Calculated properties

At the PET-OMat-S (machine-learned potential) level, CoFe₆Ni (Cmmm) (shear strain of +4.5% between the [010] and [100] directions) shows a strain energy Es of 8.395 meV/atom and a shearing stress (τ) of 5.232 GPa.
At the LDA level, Co₂NbV₃ (P4/mmm) (remark: doubtful) shows an atomic volume of 12.4 Å³/atom.
At the r2SCAN level, Au₄Ba₂GaZn₃ (P4̄m2) (biaxially strained by +3% in the (001) plane) shows a unit-cell parameter a of 4.884 Å, a unit-cell parameter c of 9.747 Å, a mass per unit volume of 9.487 g/cm3, an average nearest-neighbour interatomic distance of 2.811 Å, a smallest first-neighbour distance of barium of 3.407 Å and a longest Ba–X distance (X = first-shell neighbor) of 3.725 Å.
At the HSE06 level, ThCr2Si2-type Co₂ScSi₂ shows a theoretical bandgap of 0.00 eV.